CH₃CH(CH₃)OH(ads) → CH₃C(CH₃)OH(ads) + H(ads) on Ru(0001) at a C₂H₅ precoverage of 4.9 nm⁻², slab cell with a surface area of 1.02 nm²
functional: harmonic transition-state theory on rev-vdW-DF2
remark: this method missed its lab check on clean surfaces' barriers; the layer has a lower arrangement that the search missed; the search may have missed a lower arrangement of the layer; may be too fast, as any rise to the separated fragments isn't counted
log10 of the forward rate constant in s⁻¹ (200 °C): -1.0
log10 of the forward rate constant in s⁻¹ (300 °C): 1.3
log10 of the forward rate constant in s⁻¹ (400 °C): 3.0
log10 of the reaction probability per collision from the gas (300 °C, if the layer doesn't block it): -11.1